Computed values

We ran r²SCAN on a boron substitutional on arsenic in ordered In<sub>0.25</sub>Al<sub>0.75</sub>As (No. 215) (ordered alloy) and found that its shortest B–Al bond length, q = -1 is 2.13 Å and its B displacement from the ideal lattice site, charge state -1 is 0.09 Å.